Simulation summary

At the HISS level, a C dangling bond (backed by three Si) near the interface of SiO2 on the polar faces of 4H-SiC (0.8 Å into the 4H-SiC from interface 2, the C face, (000-1), of 4H-SiC against SiO2, total charge 0, reaction: C-H + HCl → C-Cl + H2) (remark: one path at one site in one model; the reactants have a lower arrangement; not checked against measurements) shows a forward energy barrier of 6.39 eV.

At the hybrid DFT (HSE06) level, a Ga dangling bond with two As and one O back-bond near the Al2O3/cation-terminated In0.5Ga0.5As(001) interface (0.5 Å into the In0.5Ga0.5As from interface 1, the upper cation-terminated (001) face of In0.5Ga0.5As against Al2O3, total charge 0, reaction: Ga• + HF → Ga-F + H) (remark: one path at one site in one model; the released atom ends up bonded, not free; an end point may not be fully relaxed; more than one step, with one saddle converged; the path dips below its start; the reactants have a lower arrangement; not checked against measurements) shows a forward energy barrier of 0.75 eV.

According to DFT (r2SCAN), a non-defective Hf–O bond near the monoclinic HfO2(001)/amorphous SiO2 interface (0.1 Å into the monoclinic HfO2 from interface 2, total charge 0, reaction: among the atoms of Hf-O + H2, a step that breaks Si-O and H-H and forms Si-H, Si-O and O-H) (remark: one path at one site in one model; a more direct path may be much lower; not checked against measurements) has a forward energy barrier of 2.20 eV and a reverse barrier of 0.80 eV.

At the RPBE level, near-interfacial V_O in model 2 of an amorphous SiO2/InGaZnO4 bilayer, both layers amorphous (0.5 Å into the amorphous InGaZnO4 from interface 2, total charge 0, reaction: the O vacancy + H2 → 2 H on its cations) (remark: one path at one site in one model; not checked against measurements) shows a forward energy barrier of 1.29 eV, a reverse barrier of 2.18 eV and an energy of the final state relative to the initial state of -0.89 eV.

According to RPBE, an oxygen vacancy close to the Si(001)–SiO2 interface in structural model 3 (2.0 Å into the amorphous SiO2 from interface 1, total charge 0, reaction: Si-Si + H2O → Si-OH + H-Si) (remark: one path at one site in one model; not checked against measurements) has a forward energy barrier of 1.05 eV, a reverse barrier of 1.87 eV and an energy of the final state relative to the initial state of -0.82 eV.

According to hybrid DFT (HSE06), an O vacancy near the interface of SiO2 on a Si0.5Ge0.5(001) layer strained to the Si lattice (0.9 Å into the Si0.5Ge0.5 from interface 1, total charge 0, reaction: Si-Si + HCl → Si-Cl + H-Si) (remark: one path at one site in one model; not checked against measurements) has a forward energy barrier of 0.64 eV, a reverse barrier of 1.95 eV and an energy of the final state relative to the initial state of -1.31 eV.

According to RPBE, an N dangling bond (backed by two Si) near the interface of Si3N4 on Si(001) (1.6 Å into the amorphous Si3N4 from interface 1, total charge 0, reaction: N-H → bare N + H in a nearby bond) (remark: one path at one site in one model; the bonds that change differ from those named; not checked against measurements) has a forward energy barrier of 2.14 eV.

According to r²SCAN+rVV10, a Si dangling bond (backed by two N and one O) near the interface of Si4O5N2 on Si(001) (1.9 Å into the amorphous Si4O5N2 from interface 1, total charge 0, reaction: Si-Cl + H2O → Si-OH + HCl) (remark: one path at one site in one model; more than one step, with one saddle converged; not checked against measurements) has a forward energy barrier of 1.68 eV and a reverse barrier of 2.07 eV.

According to LC-ωPBE, a Si-centred dangling bond with three O neighbours near the interface between nitrided SiO2 and Si0.75Ge0.25(110) strained to Si (6.1 Å into the amorphous SiO2 from interface 1, total charge 0, reaction: Si• + HF → Si-F + H) (remark: one path at one site in one model; the released atom ends up bonded, not free; the reactants have a lower arrangement; not checked against measurements) has a forward energy barrier of 0.93 eV and an energy of the final state relative to the initial state of -1.69 eV.

According to HISS, an O vacancy near the interface of SiO2 on the polar faces of Al0.25Ga0.75N (1.1 Å into the amorphous SiO2 from interface 2, the N face, (000-1), of Al0.25Ga0.75N against SiO2, total charge 0, reaction: Si-Si + H2 → Si-H + H-Si) (remark: one path at one site in one model; not checked against measurements) has a forward energy barrier of 2.63 eV, a reverse barrier of 2.07 eV and an energy of the final state relative to the initial state of 0.57 eV.

According to DFT (r2SCAN), a Ga dangling bond back-bonded to three N atoms near the SiO2/GaN(1-100) interface (0.7 Å into the GaN from interface 1, total charge +1, reaction: Ga-H + H on an anion → bare Ga + H2) (remark: one path at one site in one model; the H2 is bound to the site; not checked against measurements) has a forward energy barrier of 0.21 eV.

At the HISS level, V_O defect in the interface region of Al2O3 on Al0.25Ga0.75N(0001) (1.1 Å into the amorphous Al2O3 from interface 2, the N face, (000-1), of Al0.25Ga0.75N against Al2O3, total charge +2, reaction: among the atoms of H in the O vacancy + H on a nearby anion, a step that breaks Al-O, Al-O, O-Al and O-H and forms O-H) (remark: one path at one site in one model; a more direct path may be much lower; not checked against measurements) shows a forward energy barrier of 1.88 eV and a reverse barrier of 2.34 eV.

According to hybrid DFT (HSE06), HfO2/Si(001) interface with a nearby oxygen vacancy (6.5 Å into the amorphous HfO2 from interface 1, the upper (001) face of Si against HfO2, total charge +1, reaction: H in the O vacancy → the vacancy + H on a nearby anion) (remark: one path at one site in one model; not checked against measurements) has a forward energy barrier of 2.43 eV, a reverse barrier of 0.14 eV and an energy of the final state relative to the initial state of 2.29 eV.

According to r²SCAN+rVV10, trivalent Si center back-bonded to two Si atoms and one O atom near the Si(001)/HfSiO4 interface (0.7 Å into the Si from interface 1, the upper (001) face of Si against HfSiO4, total charge 0, reaction: Si• + HF → Si-F + H) (remark: one path at one site in one model; the released atom ends up bonded, not free; not checked against measurements) has a forward energy barrier of 0.98 eV, a reverse barrier of 1.82 eV and an energy of the final state relative to the initial state of -0.85 eV.

According to hybrid DFT (HSE06), an O vacancy in the interfacial region of orthorhombic Hf0.5Zr0.5O2(100) on amorphous SiO2 (1.8 Å into the amorphous SiO2 from interface 1, total charge 0, reaction: Si-Si + HF → Si-F + H-Si) (remark: one path at one site in one model; an end point may not be fully relaxed; may include a change elsewhere in the stack; not checked against measurements) has a forward energy barrier of 1.73 eV.

At the HISS level, an O monovacancy close to the am-SiO2/beta-Ga2O3(-201) heterointerface (1.0 Å into the β-Ga2O3 from interface 1, total charge +2, reaction: H in the O vacancy + H on a nearby anion → the vacancy + H2) (remark: one path at one site in one model; not checked against measurements) shows a forward energy barrier of 1.70 eV, a reverse barrier of 1.48 eV and an energy of the final state relative to the initial state of 0.22 eV.